r2SCAN+rVV10 predicts that O'3-sodium nickel dioxide (biaxially strained by +0.75% in the (001) plane) has a total magnetic moment per atom of 0.2 Bohr magnetons per atom. DFT-r2SCAN predicts that Nb3Zr2W3 [Immm] (+1.2% shear deformation between [100] and [001]) has a computed band gap of 0.0 eV. DFT-r2SCAN gives Li2Ba2AsBi [Amm2] a m_e* of 0.38 mₑ. DFT-PBEsol gives InGaPAs [Cm] (ε_[001] = +1%, uniaxial) a volume of 24 Å^3/atom. r2SCAN+D3(BJ) gives C4H5IN2O [P-1] (biaxially strained by -4.5% in the (010) plane) a harmonic average of the effective mass of holes over crystal directions of 2.929 mₑ, a total energy per atom referenced to zero strain of 4.872 meV atom⁻¹ and a mean in-plane stress σ_∥ (positive = tensile) of -1.636 GPa. rMGGAC gives Co7Pt [Fm-3m] (biaxially strained by +2% in the (001) plane) (remark: doubtful: the cells may be in different spin or electronic states, so their differences needn't come from the stated change) an electronic DOS in a window of about ±0.2 eV centered on the Fermi energy of 0.572 states/eV per atom, a spin polarization near the Fermi level of -55.32 % and a max. atomic spin moment m_s of 2.025 μB. DFT-PBEsol gives Ca3BeN2O [P4/mmm] a harmonic average of the effective mass of holes over crystal directions of 0.699 mₑ, a Voigt–Reuss–Hill shear modulus of 49.95 GPa, a modulus of elasticity (Hill average) of 128.2 GPa, a C11 of 190.0 GPa and a C12 of 44.70 GPa. TM predicts that PtNiCu2Al6 [P3m1] (-0.5% biaxial strain in the (0001) plane) has an electronic DOS in a window of about ±0.2 eV centered on the Fermi energy of 0.199 states/eV per atom. DFT (LDA) gives Ti2P2O9 [P21/c] (ε_[010] = +1.6%, uniaxial) (remark: doubtful) a m_e* of 4.81 mₑ. vdW-DF3-opt2 gives B2 TiRu [Pm-3m] (+4.5% shear deformation between [110] and [001]) an electronic DOS in a window of about ±0.2 eV centered on the Fermi energy of 0.262 states/eV per atom, a Fermi-surface average of v_F of 7.169 10⁵ m/s, a total energy per atom referenced to zero strain of 7.896 meV atom⁻¹ and a stress in shear of 3.959 GPa. DFT-PBEsol gives Pd4Ag2AlZn [P4/mmm] a minimum optical phonon frequency ω_min at the Γ point (imaginary modes negative) of 107.4 cm-1. vdW-DF-cx gives Nb5V2 [I4/mmm] (remark: doubtful: the average over energy may be far from the value at the Fermi level itself, and can even change the other way) an electronic DOS in a window of about ±0.2 eV centered on the Fermi energy of 1.534 states/eV per atom.